Simulation summary

free-standing HfO₂ slab (parent phase: polar orthorhombic Pca21, orientation: (111), cation layers: 5), polar axis along c, 1×2 cell, F⁻ adsorption on the positive face and F-for-O substitution on the negative face, 3 of each per 90 Å² cell by r²SCAN+rVV10 (remark: the same calculation in HSE06 missed its lab check; the k-mesh can miss a band edge) -> E_vac − E_VBM(bulk) at the positive polar surface 7.36 eV, bulk-referenced IP on the negative side of the polarization 6.64 eV
a free-standing (100) film of 16 cation layers cut from tetragonal (P42/nmc) ZrO2, indexed on a 3.6 × 3.6 × 5.2 Å cell, bare by r²SCAN+rVV10 (remark: not checked against measurements; the k-mesh can miss a band edge) -> ionisation energy I (mean of top and bottom faces) 5.88 eV, electron affinity averaged over both surfaces 1.92 eV, calculated band gap (counting any surface states) 3.95 eV
a free-standing (011) film of 8 cation layers cut from monoclinic (P21/c) Hf0.5Zr0.5O2, Hf and Zr in alternate planes, in-plane lattice relaxed, with areas as cut, bare by HSE06 on r²SCAN+rVV10 geometries (remark: this method missed its lab check; the k-mesh can miss a band edge) -> IP (bulk VBM, average of both sides) 7.08 eV
isolated TiO₂(110) slab of 18 cation layers cleaved from bulk anatase (I41/amd), without adsorbed species by one-shot HSE06 on r²SCAN+rVV10 orbitals and geometries (remark: not checked against measurements; the k-mesh can miss a band edge) -> ionisation energy I (mean of top and bottom faces) 7.96 eV